## CuMnZn2 (P4/mmm)
r²SCAN+SOC results
orbital moments (spins along c, Mn): 0.008 μB
orbital moments (spins along a, Mn): 0.008 μB

## AuCr2HS4 (P-6m2)
r²SCAN+SOC results
orbital moments (spins along c, Cr): -0.008 μB
orbital moments (spins along a, Cr): -0.018 μB

## Zn2TeSe (P3m1)
r²SCAN+rVV10 results
rms displacement along one axis at 298 K (Zn): 0.120 Å
rms displacement along one axis at 298 K (Te): 0.107 Å
rms displacement along one axis at 298 K (Se): 0.102 Å

## monoclinic aluminum niobate (C2/m), vanadium atom occupying a Nb lattice site
r²SCAN with HSE06 band edges results
unpaired electrons (charge -2): 2

## Y3IrAu2In3 (P-62m), 197Au Mössbauer spectrum
DFT (r2SCAN) results
quadrupole splitting (Au): 2.87 mm/s
field gradient Vzz (Au): 27.1 ×10²¹ V/m²
field gradient's asymmetry (Au): 0.00

## SrAg2Ga2 (I4/mmm)
DFT (r2SCAN) results
lowest plasmon: 8.68 eV

## Au2BaS4Si (I222)
r²SCAN+rVV10 results
rms displacement along one axis at 298 K (Ba): 0.143 Å
rms displacement along one axis at 298 K (Au): 0.133 Å
rms displacement along one axis at 298 K (Si): 0.110 Å
rms displacement along one axis at 298 K (S): 0.126 Å

## Hf7O16Zr (P1), N atom occupying an O lattice site, site 1a at 0.68 0.43 0.3
r²SCAN with HSE06 band edges results
remark: further charges may be stable
transition level above valence band (+3/-1): 1.62 eV
transition level below conduction band (+3/-1): 4.29 eV